Simulation summary

A neutral Ti vacancy (next to 7 Co and 7 Ti) in Ti4Co3 (R-3) (28-atom cell, Ti-rich) was studied in DFT (PBEsol), where its energy of formation equals 0.2 eV.

Within r2SCAN meta-GGA, the (110) surface of Ba2Sr6Ca (C2/m) (10.8 Å film) is found to have a mean nearest-neighbour (NN) spacing of 4.164 angstrom, a distance between the top and bottom atomic planes of the slab of 9.377 angstrom and a minimum interatomic distance of 4.100 angstrom.

Neutral Asᵢ in In₂Ga₂P₃As (Fmm2) (32-atom cell, from the pure elements) was studied in r2SCAN meta-GGA, where its energy of formation equals 3.0 eV.

Cd(In) in LaAgInGa (F-43m) (25% Cd) was studied in r2SCAN+rVV10, where its theoretical energy gap between occupied and unoccupied states equals 0.000 eV.

Neutral V(Pd) (site 2 of 3) in Ca₂Pd₄Ga₃Sb (P-4m2) (30-atom cell) was studied in r2SCAN+SOC, where its density of states within about 0.4 eV of the Fermi energy equals 0.410 states/eV per atom.

Within r2SCAN meta-GGA, neutral V(Ge) in LaZrNi₂Ge₂ (P-3m1) (24-atom cell) is found to have a mean outward displacement of first-shell atoms from the defect site of 0.093 angstrom and a largest host-atom relaxation distance of 0.363 angstrom.

As(O) (site 2 of 3) in α-zinc sulfate (3.12% As) was studied in HSE06 hybrid DFT, where its theoretical energy gap between occupied and unoccupied states equals 2.453 eV, its total spin magnetic moment of the cell equals 1 μ_B and its largest single-site spin moment (m_max) equals 0.432 μ_B.

Within HSE06 hybrid DFT, Y6C2PS3 (C2/m) (remark: doubtful: it includes the strain energy of another functional's geometry) is found to have a formation energy of -1.7 eV/atom.

Within DFT (PBEsol), Ta₅Mo₄(100) surface (I4/mmm) (9.6 Å film) is found to have a density of states within about 0.2 eV of the Fermi energy of 1.009 states/eV per atom.

Within HSE06 hybrid DFT, neutral V(O) in AuO (C2/c) (32-atom cell, O-rich) (remark: doubtful: it includes the strain energy of another functional's geometry) is found to have an energy of formation of 1.5 eV.

Within optB88-vdW, Mn₂Co₃Al(010) surface (Cmmm) (5.9 Å film) is found to have a work function of 4.7 eV.

Within r2SCAN meta-GGA, LaPtPdIn(11-20) surface (R3m) (9.2 Å film) is found to have a work function of 3.8 eV.

A neutral Ta-on-Mo antisite (site 2 of 2) in Ta2Mo2S7Te (P3m1) (36-atom cell, from the pure elements) was studied in HSE06+D3(BJ) (remark: doubtful: it includes the strain energy of another functional's geometry), where its energy of formation equals -0.8 eV.

Within r2SCAN meta-GGA, LaAu₆(010) surface (C2/c) (7.8 Å film) is found to have a mean nearest-neighbour (NN) spacing of 2.778 angstrom, a distance between the top and bottom atomic planes of the slab of 6.908 angstrom and a minimum interatomic distance of 2.681 angstrom.

Within DFT (PBEsol), the (001) surface of EuPtGe (P213) (9.7 Å film) is found to have a total magnetic moment per atom of 2.3 μ_B/atom.

La₃Ti₂N₆(101) surface (I4/mmm) (3.9 Å film) was studied in HISS, where its density of states within about 0.2 eV of the Fermi energy equals 0.329 states/eV per atom.

Within PET-OMat-S (machine-learned potential), Co(Pt) in Cr3Si-type V₃Pt (1 in 8) is found to have a substitutional energy of 1.0 eV.

Within DFT (PBEsol), Y₄Lu₄C₃N (C2/m) is found to have a volume of 21 Å3/atom.

Ag₂SiSe₃(100) surface (Cmc2₁) (12.0 Å film) was studied in HSE06 hybrid DFT, where its ionization potential equals 6.0 eV.

CaFAt (P4/nmm) was studied in DFT-LDA, where its theoretical E_g^dir equals 2.955 eV.

Within MACE-MPA-0 (machine-learned potential), K₄NaLiB₂P₄ (Cm) is found to have a volume of 26 Å3/atom.

Bi(Zr) (site 1 of 4) in HfZr₄Se₇Te₃ (P3m1) (25% Bi) was studied in DFT-LDA, where its density of states within about 0.4 eV of the Fermi energy equals 0.304 states/eV per atom.

Within DFT-LDA, Ga substituting for Zn (site 2 of 2) in CdHgZn2Se4 (P1) (1 in 8) is found to have a theoretical energy gap between occupied and unoccupied states of 0.000 eV.

Al₂BP₂As(100) surface (I-4m2) (5.5 Å film) was studied in HSEsol (remark: doubtful: it includes the strain energy of another functional's geometry), where its surface energy γ equals 1.1 J/m2.